Calculated properties

AM05 run on Cd5S2SeTe2 [I-4m2, tetragonal] finished: calculated bandgap energy = 0.57 eV
r2SCAN+rVV10 run on Mg3SSeTe [P3m1], +1% uniaxial strain along [11-20], other dimensions held finished: calculated bandgap energy = 1.90 eV
PBEsol run on KHgAs3O6 [R3] finished: calculated bandgap energy = 1.48 eV
RPBE run on GaSb [I-4m2], -1.5% uniaxial strain along [110] finished: calculated bandgap energy = 0.00 eV [experiment: unstrained GaSb (zincblende, F-43m): band gap = 0.73 eV (300 K)]
HSE06@PBE run on MoWSTe3 [P3m1, trigonal], uniaxial [1-100] strain of +1% finished: calculated bandgap energy = 0.79 eV
GW (G0W0@PBE) run on InAlP2 [P-4m2], -1% uniaxial strain along [110] finished: calculated bandgap energy = 2.17 eV [experiment: Al0.5In0.5P (alloy, F-43m): smallest direct gap = 2.61 eV (film, 6e+17 carriers per cm³, p-type cladding layer in laser structure, photoreflectance)]
HSE06@PBE run on HfY2GeO7 [Cm, monoclinic], under an applied pressure of 5 GPa finished: calculated bandgap energy = 3.68 eV
GFN1-xTB (tight binding) run on MoSe2, sheet, +3% biaxial strain in its plane finished: calculated bandgap energy = 0.90 eV